| Compound | Symmetry | Functional | Electron eff. mass (ab plane) [m_e] | Electron effective mass along [001] [m_e] |
|---|---|---|---|---|
| beryllium gallium sulfide (BeGa2S4) | I-4 | r²SCAN | 0.40 | 1.1 |
| RbK2PrV2O8 | P-3m1 | r²SCAN | 1.2 | 3.5 |